Simulation summary

crystal & symmetry & case & method & remark & isotropic ¹⁷⁷Hf hyperfine coupling a [MHz] & axial ¹⁷⁷Hf hyperfine coupling b (A∥ = a + 2b) [MHz] \\
\hline
monoclinic hafnia & P2_1/c & Fe_i, charge +1, spin 3/2, about Ci symmetry, nucleus: Hf with 7 O at 2.08 to 2.26 Å and 1 Fe at 2.48 Å, 2.48 Å from the atom with the most spin, mean of 2 alike & HSE & hardly checked against measurements for such a metal; the isotropic part lacks core polarization & -6.12 & -0.53 \\